Simulation summary

Formula	Space group	System	Functional	Remark	Result
LaIrCoO6	P312, #149	neutral interstitial H, supercell size: 27 atoms, reference: pure elements	r²SCAN+rVV10	doubtful: it includes the strain energy of another functional's geometry	E_f -0.9 eV
thortveitite (Sc2Si2O7)	C2/m, #12	Na dopant on a Sc site, substitution level 1/6	r²SCAN+rVV10	-	total spin magnetic moment of the cell 2 μ_B; highest spin moment of any atom 0.282 μ_B
LaZr2NbO8	C2, #5	neutral missing Zr atom (4-fold site), supercell size: 24 atoms, reference: pure elements	AM05	doubtful: it includes the strain energy of another functional's geometry	E_f 14.8 eV
La2AgCu (100)	Pmn21, #31	thickness t = 7.0 Å	BEEF-vdW	-	calculated bandgap energy 0.0 eV
V5S8	C2/m, #12	Hf dopant on a vanadium site (site 1 of 3), substitution level 1/10	r2SCAN	-	substitutional energy -2.2 eV
CaPdO3	Cmcm, #63	-	r2SCAN	-	V/N 11 Å3/atom
CoCu8 (101)	I4/mmm, #139	thickness t = 9.7 Å	HSE06	-	density of electronic states g(E) within roughly 0.2 eV on either side of the Fermi level 0.272 states/eV per atom; spin polarization near E_F -7.95 %; highest spin moment of any atom 2.009 μ_B
Co3Al4	R-3m, #166	-	EAM (force field)	without LO-TO splitting	ω_max(Γ) 368 cm^-1
Zr2NiAsP	P63/mmc, #194	neutral antisite Ni on the Zr sublattice, 30 atoms per supercell	LDA	-	density of electronic states g(E) within roughly 0.4 eV on either side of the Fermi level 0.402 states/eV per atom
AgCuGa	P-6m2, #187	neutral interstitial B, supercell size: 36 atoms, reference: pure elements	r2SCAN	-	E_f 2.3 eV
MgY2ScC	P4/mmm, #123	-	r2SCAN	-	density of electronic states g(E) within roughly 0.4 eV on either side of the Fermi level 0.830 states/eV per atom
MgZnIn4O8	R3m	neutral O vacancy (next to 2 In, 1 Mg and 1 Zn), 28-atom cell	HSE06	-	average outward displacement of the defect's nearest neighbors 0.040 Å; maximum change in position of a host atom 0.249 Å
Zr2RuGe2	P4/mbm	-	HSE06	-	density of electronic states g(E) within roughly 0.2 eV on either side of the Fermi level 0.248 states/eV per atom
Ba2AuP	R3m, #160	As dopant on a P site, substitution level 1/7	r2SCAN	-	calculated largest energy gap near the Fermi level 0.934 eV; calculated energy gap between occupied and unoccupied states 0.934 eV
Mn2Fe3Pd3Ni2 (110)	P4mm, #99	thickness t = 5.7 Å	PBEsol	not the ground state	surface formation energy 2.0 J/m^2
Ca4MgIn3	R-3m, #166	Hg dopant on an In site (14-fold site), substitution level 1/12	r²SCAN+SOC	-	density of electronic states g(E) within roughly 0.4 eV on either side of the Fermi level 0.460 states/eV per atom
Pd2AsTe (010)	P21/c, #14	thickness t = 9.7 Å	HSE12s	-	calculated bandgap energy 0.0 eV
Zr2ZnIn	Pmmm, #47	-	HSE06	-	density of electronic states g(E) within roughly 0.2 eV on either side of the Fermi level 0.524 states/eV per atom; average Fermi velocity 5.250 10⁵ m/s
BeP2	P41212	(001) surface, 8.5 Å film	LDA	-	CBM depth below vacuum 4.5 eV
Ta2Te2Se	Pm, #6	-	PBEsol	doubtful: the cell's symmetry or starting geometry may have kept it from a lower structure	energy relative to the composition-weighted average of Ta2Se3 and Ta2Te3 in their P21/m forms 23.81 meV/atom
Mn3Co2	-	thin (001)-oriented layer, approximately 9 Å in thickness, {11-21}-oriented in the parent hexagonal frame, nickel in place of the outermost cobalt	PBEsol	doubtful	mean nearest-neighbour distance 2.321 Å; thickness t measured between outermost atomic centres 8.094 Å; nearest-neighbour distance from a substitution site to the rest of the slab 2.263 Å
V8Cr (100)	I4/mmm, #139	thickness t = 17.7 Å	HSE03	-	WF 3.7 eV
MnPd2Ga	P4/mmm, #123	neutral missing Mn atom, supercell size: 32 atoms, reference: pure elements	PBEsol	-	E_f 0.5 eV
Sc3Ti2TaN6	C2/m, #12	neutral antisite Sc on the Ti sublattice, supercell size: 36 atoms, reference: pure elements	MACE-MPA-0 (machine-learned potential)	-	E_f -0.5 eV
RbBeCl3	Cmc21	(010) surface, 6.9 Å film	PBEsol	-	CBM depth below vacuum 1.4 eV
Mn2Pd4SnSb	R-3m, #166	-	r²SCAN+rVV10	-	density of electronic states g(E) within roughly 0.4 eV on either side of the Fermi level 0.385 states/eV per atom; spin polarization near E_F -7.10 %; highest spin moment of any atom 4.290 μ_B
Ca2Rh4InSb3	P-4m2, #115	neutral missing Rh atom (site 2 of 3), 30 atoms per supercell	r2SCAN	-	average outward displacement of the defect's nearest neighbors -0.126 Å; maximum change in position of a host atom 0.137 Å
Ba5Ga	P4/mmm, #123	-	r²SCAN+SOC	doubtful: it includes the strain energy of another functional's geometry	formation enthalpy -0.1 eV/atom
CaMgAu2	-	(10-10) film, about 9 Å thick (on the ordered crystal's own axes)	HSEsol	-	density of electronic states g(E) within roughly 0.2 eV on either side of the Fermi level 0.347 states/eV per atom
In7N2PAs4	Imm2	neutral P-on-In antisite (site 5 of 7), 28-atom cell, from the pure elements	r²SCAN+D3(BJ)-ATM	-	E_f 0.8 eV
Ca2Ni3O8 (110)	C2/m, #12	thickness t = 10.0 Å	HSE06	-	calculated direct band gap 2.049 eV
YZnPS	R-3m, #166	nanosheet, 1 monolayer	HSE06+D3	-	calculated bandgap energy 1.9 eV